Computed values

A defect pair of a Fe interstitial defect and a H interstitial defect (Fe(i)–H(i)) in diamond cubic silicon (space group Fd-3m, cubic) (charge 0, spin 3/2, about Cs symmetry, nucleus: Si with 1 H at 1.58 Å, 3 Si at 2.32 to 2.39 Å and 1 Fe at 2.39 Å, 2.39 Å from the atom with the most spin) was studied in DD-PBE0 on HSE06 geometries (remark: the isotropic part lacks core polarization), where its isotropic HFCC of ²⁹Si equals -6.95 MHz and its b(²⁹Si) (A∥ = a + 2b) equals -2.09 MHz.

Within DD-PBE0 on HSE06 geometries, a defect pair of Cl incorporated on the C sublattice and a H interstitial defect (Cl(C)–H(i)) in 4H-silicon carbide (4H polytype, charge +1, spin 1/2, on the quasi-cubic site of C, about C1 symmetry, nucleus: Si with 4 C at 1.88 to 1.89 Å, 4.88 Å from the atom with the most spin) (remark: the isotropic part lacks core polarization) is found to have an isotropic HFCC of ²⁹Si of -34.1 MHz and a b(²⁹Si) (A∥ = a + 2b) of -1.12 MHz.

Al on Si's site next to C on Si's site in β-Si3N4 (space group P63/m) (charge 0, spin 1/2, about C1 symmetry, nucleus: Si with 4 N at 1.72 to 1.74 Å, 1.72 Å from the atom with the most spin, the higher in isotropic coupling's size of 2 such) was studied in r2SCAN on HSE06 geometries (remark: the isotropic part lacks core polarization), where its isotropic HFCC of ²⁹Si equals 31.2 MHz and its b(²⁹Si) (A∥ = a + 2b) equals 0.53 MHz.